Calculated properties

crystal & symmetry & case & theory & remark & result \\
\hline
Ca2 O4 Zr1 & Pbam, no. 55 & (1 0 0)-oriented surface, 14.2 Å film & DFT (PBEsol) & - & calculated bandgap 2.74 eV \\
H2 Pd1 Rb2 & I4/mmm, no. 139 & (0 0 1)-oriented surface, 6.3 Å film & HISS & - & EA 0.53 eV \\
Y5PdAl4 & P4/mmm & neutral Y-on-Al antisite (8-fold site), 40-atom cell & r²SCAN-L & - & D(E) averaged from about 0.4 eV below to about 0.4 eV above EF 0.640 states/eV per atom \\
C1 Nb2 & Pnma, no. 62 & Ge_C center, 1 in 8 & r²SCAN+D3(BJ)-ATM & - & D(E) averaged from about 0.4 eV below to about 0.4 eV above EF 0.444 states/eV per atom \\
Pb2 Se1 Sn2 Te3 & R-3m, no. 166 & (10-10)-oriented surface, 6.4 Å film & DFT (r2SCAN) & - & ionisation energy 4.58 eV \\
Cd1 Hg2 Te3 & Pmm2, no. 25 & neutral V_Hg center (site 3 of 3), 24-atom cell, from the pure elements & hybrid DFT (HSE06) & doubtful: it includes the strain energy of another functional's geometry & ΔEf 2.59 eV \\
Ga2 Mg3 O8 Sn1 & Cm, no. 8 & neutral V_Ga center (site 2 of 2), 28-atom cell & r²SCAN+D3(BJ)-ATM & - & total magnetic moment per cell 3 μB; highest spin magnetic moment among all atomic sites 0.714 μB \\
In2 S1 Se2 & C2/m, no. 12 & two-dimensional (2D) nanosheet, 1 layer & DFT (LDA) & - & ionisation energy 6.32 eV \\
Au2 K3 Na1 Sb2 & Pm, no. 6 & Cd_Au center, 1 in 8 & r²SCAN+rVV10+SOC & doubtful: it includes the strain energy of another functional's geometry & substitutional energy 0.72 eV \\
Ti4RhAg & P4/mmm & (110) surface, 4.2 Å film & optB88-vdW & - & work function 3.65 eV \\
C3 Ge4 Si5 & P3m1, no. 156 & Sb_Ge center (site 1 of 4), 1 in 12 & DFT (LDA) & - & substitutional energy 1.02 eV \\
Co5 Mo1 & P-62m, no. 189 & - & DFT (PBEsol) & - & cell volume per atom 10.9 Å³/atom \\
Br5 Cs2 I1 Th1 & I4mm, no. 107 & neutral I_i center, 36-atom cell, from the pure elements & DFT (r2SCAN) & - & ΔEf 1.16 eV \\
Rh3In & Pmmn & (100) surface, 6.8 Å film & DFT (r2SCAN) & - & mean nearest-neighbor separation 2.701 Å; height difference between the highest and lowest nuclei in the film 5.005 Å; shortest interatomic distance 2.676 Å \\
Cr2 O11 Ta2 & R-3m, no. 166 & H_O center (site 3 of 3), 1 in 22 & hybrid DFT (HSE06) & doubtful: differences from other cells or methods may come from unequal k-meshes, smearings or other settings & highest spin magnetic moment among all atomic sites 0.894 μB \\
As1 Mo2 S2 & P2_1/m, no. 11 & - & MS-PBEl & - & D(E) averaged from about 0.2 eV below to about 0.2 eV above EF 0.337 states/eV per atom \\